crystal; method; density [g/cm³]; energy above competing phases [meV/atom]; cohesive energy [eV/atom]
cubic double perovskite strontium aluminum niobate; r²SCAN; 5.50; -47; 6.36